Computed values

When the reaction Ni(tmeda)Cl2(g) + 4/7 N2O(g) → Ni(s) + 6/7 tmeda(g) + 2/7 HCN(g) + 4/7 CO(g) + 4/7 N2(g) + 2 HCl(g) (tmeda: tetramethylethylenediamine) is calculated with rev-vdW-DF2 (remark: this method missed its lab check, putting depositions too far uphill), the ZPE-uncorrected reaction energy (electronic energies only) is 0.77 eV, the Gibbs free energy change at 200 °C for gaseous reactants and products each at 1 bar is -1.68 eV, the Gibbs free energy change at 300 °C for gaseous reactants and products each at 1 bar is -2.11 eV and the Gibbs free energy change at 400 °C for gaseous reactants and products each at 1 bar is -2.55 eV.
When the reaction Cu(hfac)(vtms)(g) + 2 Al(CH3)3(g) + 2 H2(g) → CuAl(s) + Al(hfac)(CH3)2(g) + vtms(g) + 4 CH4(g) (hfac: hexafluoroacetylacetonate, vtms: vinyltrimethylsilane, SiC5H12) is calculated with r²SCAN+rVV10//rev-vdW-DF2 (remark: this method missed its lab check, putting depositions too far uphill), the ZPE-uncorrected reaction energy (electronic energies only) is -5.42 eV, the Gibbs free energy change at 200 °C for gaseous reactants and products each at 1 bar is -5.38 eV, the Gibbs free energy change at 300 °C for gaseous reactants and products each at 1 bar is -5.44 eV and the Gibbs free energy change at 400 °C for gaseous reactants and products each at 1 bar is -5.48 eV.
When the deposition of MoSi2(s) from Mo(PF3)6(g) and 8/3 SiH3Cl(g) releasing 2/3 SiCl4(g), 6 PF3(g) and 4 H2(g) is calculated with r²SCAN+rVV10//rev-vdW-DF2 (remark: this method missed its lab check, putting depositions too far uphill), the ZPE-uncorrected reaction energy (electronic energies only) is 2.42 eV, the Gibbs free energy change at 200 °C for gaseous reactants and products each at 1 bar is -2.87 eV, the Gibbs free energy change at 300 °C for gaseous reactants and products each at 1 bar is -3.86 eV and the Gibbs free energy change at 400 °C for gaseous reactants and products each at 1 bar is -4.83 eV.
We ran RPBE//rev-vdW-DF2 on the reaction 22 HfSi(s) + Hf(N(CH3)2)4(g) → 11 HfSi2(s) + 8 HfC(s) + 4 HfN(s) + 12 H2(g) (remark: this method missed its lab check, putting depositions too far uphill) and found that its ZPE-uncorrected reaction energy (electronic energies only) is -3.01 eV, its Gibbs free energy change at 200 °C for gaseous reactants and products each at 1 bar is -11.66 eV, its Gibbs free energy change at 300 °C for gaseous reactants and products each at 1 bar is -12.85 eV and its Gibbs free energy change at 400 °C for gaseous reactants and products each at 1 bar is -14.09 eV.
We ran RPBE//rev-vdW-DF2 on the reaction Ni(CH2CHCH2)Cp(g) + 5 AlH3(N(CH3)3)(g) → NiAl3(s) + AlH2(CH2CHCH2)(g) + AlCp(g) + 5 N(CH3)3(g) + 13/2 H2(g) (remark: this method missed its lab check, putting depositions too far uphill) and found that its ZPE-uncorrected reaction energy (electronic energies only) is -1.67 eV, its Gibbs free energy change at 200 °C for gaseous reactants and products each at 1 bar is -6.46 eV, its Gibbs free energy change at 300 °C for gaseous reactants and products each at 1 bar is -7.39 eV and its Gibbs free energy change at 400 °C for gaseous reactants and products each at 1 bar is -8.31 eV.
We ran rev-vdW-DF2 on the reaction 2 Ni(CH2CHCH2)Cp(g) + 2 SiH3Cl(g) → Ni2Si(s) + 2 CpH(g) + 2 CH3CHCH2(g) + SiCl2(g) + H2(g) (remark: this method missed its lab check, putting depositions too far uphill) and found that its ZPE-uncorrected reaction energy (electronic energies only) is -2.47 eV, its Gibbs free energy change at 200 °C for gaseous reactants and products each at 1 bar is -3.78 eV, its Gibbs free energy change at 300 °C for gaseous reactants and products each at 1 bar is -4.09 eV and its Gibbs free energy change at 400 °C for gaseous reactants and products each at 1 bar is -4.39 eV.
When the reaction 22/5 Ti5Si3(s) + Si2Cl6(g) → 19/5 Ti5Si4(s) + 3 TiCl2(s) is calculated with r²SCAN+rVV10//rev-vdW-DF2 (remark: not checked against measurements), the ZPE-uncorrected reaction energy (electronic energies only) is -6.28 eV, the Gibbs free energy change at 200 °C for gaseous reactants and products each at 1 bar is -4.76 eV, the Gibbs free energy change at 300 °C for gaseous reactants and products each at 1 bar is -4.46 eV and the Gibbs free energy change at 400 °C for gaseous reactants and products each at 1 bar is -4.16 eV.
We ran rev-vdW-DF2 on the reaction Rh(acac)(CO)2(g) + 1/2 CH3OH(g) → Rh(s) + Hacac(g) + 1/2 HCHO(g) + 2 CO(g) (Hacac: acetylacetone (enol), acac: acetylacetonate) (remark: this method missed its lab check, putting depositions too far uphill) and found that its ZPE-uncorrected reaction energy (electronic energies only) is 1.65 eV, its Gibbs free energy change at 200 °C for gaseous reactants and products each at 1 bar is 0.08 eV, its Gibbs free energy change at 300 °C for gaseous reactants and products each at 1 bar is -0.21 eV and its Gibbs free energy change at 400 °C for gaseous reactants and products each at 1 bar is -0.49 eV.
We ran r²SCAN+rVV10//rev-vdW-DF2 on the reaction 3 Mo(N(CH3)2)4(g) + SiH3N(CH3)2(g) → Mo3Si(s) + 8 HN(CH3)2(g) + 5 CH3NCH2(g) (remark: this method missed its lab check, putting depositions too far uphill) and found that its ZPE-uncorrected reaction energy (electronic energies only) is 0.24 eV, its Gibbs free energy change at 200 °C for gaseous reactants and products each at 1 bar is -6.52 eV, its Gibbs free energy change at 300 °C for gaseous reactants and products each at 1 bar is -7.89 eV and its Gibbs free energy change at 400 °C for gaseous reactants and products each at 1 bar is -9.24 eV.
When the reaction Mo((CH3)3CN)2Cl2(g) + 3/2 CH3OH(g) → Mo(s) + 2 CH3C(CH3)NH(g) + 3/2 CO(g) + 2 CH4(g) + 2 HCl(g) is calculated with r²SCAN+rVV10//rev-vdW-DF2 (remark: this method missed its lab check, putting depositions too far uphill), the ZPE-uncorrected reaction energy (electronic energies only) is 3.51 eV, the Gibbs free energy change at 200 °C for gaseous reactants and products each at 1 bar is -0.54 eV, the Gibbs free energy change at 300 °C for gaseous reactants and products each at 1 bar is -1.27 eV and the Gibbs free energy change at 400 °C for gaseous reactants and products each at 1 bar is -2.00 eV.
We ran RPBE//rev-vdW-DF2 on the reaction WO2Cl2(g) + 3/8 (CH3)2NNH2(g) → W(s) + 3/4 CO2(g) + 3/8 N2(g) + 2 HCl(g) + 1/2 H2O(g) (remark: this method missed its lab check, putting depositions too far uphill) and found that its ZPE-uncorrected reaction energy (electronic energies only) is 1.64 eV, its Gibbs free energy change at 200 °C for gaseous reactants and products each at 1 bar is 0.04 eV, its Gibbs free energy change at 300 °C for gaseous reactants and products each at 1 bar is -0.24 eV and its Gibbs free energy change at 400 °C for gaseous reactants and products each at 1 bar is -0.53 eV.
When the reaction TiCpCl3(g) + 17/3 SiH2Cl2(g) → TiSi2(s) + 5/3 CH3CCH(g) + 11/3 SiCl2(g) + 4/3 H2(g) + 7 HCl(g) is calculated with optB88-vdW//rev-vdW-DF2 (remark: this method missed its lab check, putting depositions too far uphill), the ZPE-uncorrected reaction energy (electronic energies only) is 13.76 eV, the Gibbs free energy change at 200 °C for gaseous reactants and products each at 1 bar is 8.63 eV, the Gibbs free energy change at 300 °C for gaseous reactants and products each at 1 bar is 7.64 eV and the Gibbs free energy change at 400 °C for gaseous reactants and products each at 1 bar is 6.65 eV.
We ran RPBE//rev-vdW-DF2 on the reaction 60/13 ZrAl3(s) + [Al(N(CH3)2)3]2(g) → 32/13 Al4C3(s) + 6 AlN(s) + 60/13 ZrC(s) + 18 H2(g) (remark: this method missed its lab check, putting depositions too far uphill) and found that its ZPE-uncorrected reaction energy (electronic energies only) is -6.61 eV, its Gibbs free energy change at 200 °C for gaseous reactants and products each at 1 bar is -19.45 eV, its Gibbs free energy change at 300 °C for gaseous reactants and products each at 1 bar is -21.25 eV and its Gibbs free energy change at 400 °C for gaseous reactants and products each at 1 bar is -23.11 eV.
When the overall deposition reaction TiI4(g) + 4/3 NH3(g) → TiN(s) + 1/6 N2(g) + 4 HI(g) is calculated with optB88-vdW//rev-vdW-DF2 (remark: this method missed its lab check, putting depositions too far uphill), the ZPE-uncorrected reaction energy (electronic energies only) is 1.91 eV, the Gibbs free energy change at 200 °C for gaseous reactants and products each at 1 bar is 0.40 eV, the Gibbs free energy change at 300 °C for gaseous reactants and products each at 1 bar is 0.19 eV and the Gibbs free energy change at 400 °C for gaseous reactants and products each at 1 bar is -0.03 eV.
When the reaction 23/2 NiAl(s) + Ni(iPr-amd)2(g) → 5/2 Ni5Al3(s) + 4 AlN(s) + 15/2 C(s) + 17/2 CH4(g) (iPr-amd: N,N'-diisopropylacetamidinate) is calculated with optB88-vdW//rev-vdW-DF2 (remark: this method missed its lab check, putting depositions too far uphill), the ZPE-uncorrected reaction energy (electronic energies only) is -13.97 eV, the Gibbs free energy change at 200 °C for gaseous reactants and products each at 1 bar is -18.84 eV, the Gibbs free energy change at 300 °C for gaseous reactants and products each at 1 bar is -19.69 eV and the Gibbs free energy change at 400 °C for gaseous reactants and products each at 1 bar is -20.52 eV.
We ran r²SCAN+rVV10//rev-vdW-DF2 on the reaction 1/2 [ScI3]2(g) + 5/2 SiH3N(CH3)2(g) → ScSi(s) + 5/2 CH3NCH2(g) + 3/2 SiI2(g) + 5 H2(g) (remark: this method missed its lab check, putting depositions too far uphill) and found that its ZPE-uncorrected reaction energy (electronic energies only) is 7.70 eV, its Gibbs free energy change at 200 °C for gaseous reactants and products each at 1 bar is 3.35 eV, its Gibbs free energy change at 300 °C for gaseous reactants and products each at 1 bar is 2.59 eV and its Gibbs free energy change at 400 °C for gaseous reactants and products each at 1 bar is 1.82 eV.